Calculated properties

Formula	Symmetry	System	Functional	Remark	Result
α-Al2O3	R-3c	N on O's site next to Zr on Al's site, charge +1, spin 1/2, about C1 symmetry	HSE06	-	total spin population on the Al atoms 0.01 electrons; total spin population on the N atoms 0.82 electrons; total spin population on the O atoms 0.16 electrons; total spin population on the Zr atoms 0.02 electrons
product-side complex of the gas-phase silylation Ti(CH<sub>3</sub>CH(CH<sub>3</sub>)O)4 + SiH<sub>4</sub> = Ti(CH<sub>3</sub>CH(CH<sub>3</sub>)O)3(SiH<sub>3</sub>) + CH<sub>3</sub>CH(CH<sub>3</sub>)OH	-	singlet state	ωB97X-D3(BJ)	-	Ti–O distance (bond broken in the reaction) 2.24 Å; Mayer bond order for the titanium–oxygen bond that undergoes cleavage in the reaction 0.34; H–Si distance (bond broken in the reaction) 3.88 Å; Mayer bond order for the hydrogen–silicon bond that undergoes cleavage in the reaction 0.00; separation of the titanium and silicon atoms between which the reaction forms a bond 2.57 Å; Mayer bond index of the Ti-Si bond that the reaction creates 0.88
amorphous Ga-Zn mixed oxide with a molar Ga-to-Zn ratio of 1:1	-	Ga atom (bonded to 4 O at 1.84 to 1.89 Å), quenched sample no. 6, free of defects	LAK on r²SCAN geometries	such values missed their lab check; a learned potential made the glass; the sign means little, as η is near 1	⁷¹Ga NMR quadrupolar coupling parameter C_Q 12.2 MHz
an O vacancy with added N near the interface of orthorhombic Hf0.5Zr0.5O2(100) on amorphous Al2O3	-	0.0 Å into the amorphous Al2O3 from interface 1	r2SCAN	one site in one model; a lower structure may be missing; not checked against measurements	passivation energy E<sub>pass</sub> (N<sub>2</sub>-molecule reference, negative = exothermic) at midgap Fermi level of orthorhombic Hf<sub>0.5</sub>Zr<sub>0.5</sub>O<sub>2</sub> 0.61 eV; passivation reaction energy (negative if exothermic) from NH3, releasing 3/2 H2 (Fermi level at mid-gap of orthorhombic Hf0.5Zr0.5O2) 1.60 eV